Calculated properties

Task: estimate the r²SCAN result for Pd5Bi3 (space group Cmcm).
Answer: Im ε_inter at ħω = 3 eV 13 and Im ε_inter at ħω = 5 eV 7.3

Q: What does r²SCAN give for orthorhombic Pd2Ge3 (space group Pnma, orthorhombic)?
A: The Im ε_inter at ħω = 3 eV is 18 and the Im ε_inter at ħω = 5 eV is 8.3.